{"compound": "a-InGaZnO4 at a low density of 5.24 g/cm³", "system": "O atom (bonded to 2 In and 1 Zn; to 3 In without the defect; 2.59 Å from the defect) at an O vacancy holding one H (charge +1; as H on metal; the missing O was bonded to 1 In and 2 Zn; nearest metals In at 1.9 Å, Zn at 2.2 Å, Zn at 2.3 Å, Zn at 3.3 Å and In at 4.1 Å)", "method": "r2SCAN", "remark": "not checked against measurements; a learned potential made the glass; includes a lasting rearrangement of the glass; without the cell's charged background, about 0.2 eV higher per unit of positive charge; with the core hole its sign may differ", "initial-state O 1s core-level binding energy shift relative to the O average in the defect-free film [eV]": -0.13, "initial-state oxygen 1s core-electron binding energy minus that of the same atom without the defect [eV]": 0.25}